[optB88-vdW] Li2AgBiS4 (I-42m): mh* (harmonic average over directions) = 0.401 mₑ
[vdW-DF3-opt1] AlCu₂BSe₄ (I4̄): mh* (harmonic average over directions) = 0.386 mₑ
[r2SCAN] RbKCs₂SeS (I2₁2₁2₁) (remark: doubtful): mh* (harmonic average over directions) = 2.367 mₑ
[r2SCAN] AgCuBaO₂ (C2/c): mh* (harmonic average over directions) = 0.967 mₑ, highest Γ-point phonon frequency of the simulation cell = 615.5 1/cm, alloy formation enthalpy from the I41/amd parent compounds BaCu₂O₂ and BaAg₂O₂ = -11.55 meV per atom
[r2SCAN] TlCaSbBr₅Cl (P1): mh* (harmonic average over directions) = 1.445 mₑ, highest Γ-point phonon frequency of the simulation cell = 225.9 1/cm, alloy formation enthalpy from the P312 parent compounds CaTlSbCl₆ and CaTlSbBr₆ = -0.098 meV per atom
[mBEEF] ScAlTa2O8 (Cmmm): mh* (harmonic average over directions) = 2.066 mₑ
[LDA] Sn₂Ge₂Se₃Te (Pm): mh* (harmonic average over directions) = 0.310 mₑ
[PBEsol] V₂AuCuO₆ (R3) (remark: doubtful: it relaxed to a cell whose proportions differ from the given one's by over 8%): mh* (harmonic average over directions) = 1.789 mₑ, highest Γ-point phonon frequency of the simulation cell = 716.8 1/cm, alloy formation enthalpy from the R3̄ parent compounds CuVO₃ and AuVO₃ = 38.18 meV per atom
[r2SCAN+rVV10] Cd₂PbSrO₂S₂ (P3m1) (remark: doubtful): mh* (harmonic average over directions) = 3.901 mₑ
[r2SCAN] Sb₃GaP₄ (P3m1): mh* (harmonic average over directions) = 0.307 mₑ
[PBEsol] CdNa₂GeTe₂Se₂ (C2): mh* (harmonic average over directions) = 1.416 mₑ, Voigt–Reuss–Hill shear modulus = 10.84 GPa, polycrystalline Young's modulus (Hill) = 28.82 GPa, VRH Poisson's ratio = 0.329, vL (polycrystal) = 2.965 km s⁻¹
[r2SCAN+D3(BJ)] ZnSnSe₂ (R3m): mh* (harmonic average over directions) = 0.412 mₑ
[AM05] Al₂Ga₂InN₅ (R3m): mh* (harmonic average over directions) = 0.574 mₑ
[LDA] IrNbHf₂O₈ (Cmm2): mh* (harmonic average over directions) = 1.538 mₑ
[AM05+U] ZnCd₄Se₂Te₃ (R3m) (remark: doubtful: the gap is so narrow that the bands may be inverted): mh* (harmonic average over directions) = 0.122 mₑ
[OFR2] LiNaCsP (R3m) (remark: doubtful: the gap is so narrow that the bands may be inverted): mh* (harmonic average over directions) = 0.804 mₑ
[MS-B86bl] ZnTa₂O₆ (zinc tantalate) (C2/m) (remark: doubtful): mh* (harmonic average over directions) = 1.843 mₑ
[r2SCAN] MgBa₂Te₂I₂ (I4/mmm): mh* (harmonic average over directions) = 0.583 mₑ
[r2SCAN] Cd₆S₅Se (Pmm2): mh* (harmonic average over directions) = 0.386 mₑ
[SCAN+rVV10] K3YNb2O8 (P-3m1): mh* (harmonic average over directions) = 3.268 mₑ
[SG4] Ba2PtO4 (Cmmm): mh* (harmonic average over directions) = 1.095 mₑ
[r2SCAN] Rb2AgNbO4 (I-4) (remark: doubtful): mh* (harmonic average over directions) = 3.664 mₑ
[r2SCAN] Na₂CsAs (Fm3̄m): mh* (harmonic average over directions) = 0.307 mₑ
[LAK] FrBr₂ (C2/m): mh* (harmonic average over directions) = 1.010 mₑ
[r2SCAN] TlSbTeO₆ (P312): mh* (harmonic average over directions) = 0.805 mₑ
[MGGAC] GaPSiSe (P3m1): mh* (harmonic average over directions) = 0.424 mₑ
[TASK] CdZn3O4 (R3m): mh* (harmonic average over directions) = 0.729 mₑ
[GLLB-SC] ZnCd₄MgTe₆ (P3m1): mh* (harmonic average over directions) = 0.280 mₑ
[r2SCAN] InCdAsS (R3m): mh* (harmonic average over directions) = 0.121 mₑ
[MS1] ZnPb₃STeSe₂ (Amm2): mh* (harmonic average over directions) = 0.279 mₑ
[PBEsol] Au2CdGeS3Se (Cm) (remark: doubtful: the gap is so narrow that the bands may be inverted): mh* (harmonic average over directions) = 0.488 mₑ
[rVV10] PCl₂Br (P1): mh* (harmonic average over directions) = 0.669 mₑ